Within DFT (PBEsol), the band of the umbrella of CH3 bonded to N (3 modes per cell) at the reacting site after the step Si-H* + Hf(NEtMe)4 → Si-Hf(NEtMe)3* + HNEtMe on Si(100)-(2×1), with one H on each dimer atom (1.2 nm² cell) (remark: the product may have lower forms) is found to have an intensity-weighted centroid of the harmonic frequencies of 1372 cm-1.